{"compound": "FeMn3Pd3", "space_group": "P1", "method": "PBEsol", "density of states within about 0.4 eV of the Fermi level [states/eV per atom]": 1.019, "largest spin moment on one atom [μB]": 3.534}
{"compound": "MoSn3S7Te", "space_group": "P3m1", "method": "HSE06", "density of states within about 0.4 eV of the Fermi level [states/eV per atom]": 0.246}
{"compound": "Hf5Se9Te", "space_group": "P3m1", "system": "+1% biaxial strain in the (0001) plane", "method": "rev-vdW-DF2", "density of states within about 0.4 eV of the Fermi level [states/eV per atom]": 0.180, "energy relative to the unstrained cell [meV/atom]": 1.722, "mean in-plane stress, positive in tension [GPa]": 1.179}
{"compound": "Pt2CoPdNi4Si4", "space_group": "Amm2", "system": "under biaxial strain of +1% in the (001) plane", "method": "HSE06", "density of states within about 0.4 eV of the Fermi level [states/eV per atom]": 0.211, "energy relative to the unstrained cell [meV/atom]": 2.505, "mean in-plane stress, positive in tension [GPa]": 3.207}
{"compound": "HfZr2TaTe8", "space_group": "C2/m", "method": "MS-B86bl", "density of states within about 0.4 eV of the Fermi level [states/eV per atom]": 0.418}
{"compound": "TaRuCoGa", "space_group": "P-42m", "method": "HSE03", "density of states within about 0.4 eV of the Fermi level [states/eV per atom]": 0.241, "spin polarisation near the Fermi level [%]": 65.61, "largest spin moment on one atom [μB]": 1.528}
{"compound": "Mn6Co7", "space_group": "R-3m", "system": "at 4 GPa", "method": "v2-sregTM", "remark": "doubtful", "density of states within about 0.4 eV of the Fermi level [states/eV per atom]": 1.281, "spin polarisation near the Fermi level [%]": -7.41, "largest spin moment on one atom [μB]": 3.256}
{"compound": "TaHf7N4", "space_group": "P3m1", "system": "+1.6% biaxial strain in the (0001) plane, other dimensions held", "method": "mBEEF", "density of states within about 0.4 eV of the Fermi level [states/eV per atom]": 0.541}
{"compound": "AcRuCoO6", "space_group": "P-31c", "method": "optPBE-vdW", "density of states within about 0.4 eV of the Fermi level [states/eV per atom]": 0.501, "spin polarisation near the Fermi level [%]": 33.76, "largest spin moment on one atom [μB]": 1.318}
{"compound": "Gd3AlO", "space_group": "P-4m2", "method": "HSE06", "density of states within about 0.4 eV of the Fermi level [states/eV per atom]": 0.437, "largest spin moment on one atom [μB]": 7.113}
{"compound": "La6GeTe3S2", "space_group": "C2/m", "system": "uniaxial [010] strain of +2.4%, laterally clamped", "method": "EV93", "density of states within about 0.4 eV of the Fermi level [states/eV per atom]": 0.528}
{"compound": "La2CoGa8", "space_group": "P4/mmm", "system": "ε_[100] = -2%, uniaxial", "method": "optB88-vdW", "density of states within about 0.4 eV of the Fermi level [states/eV per atom]": 0.422}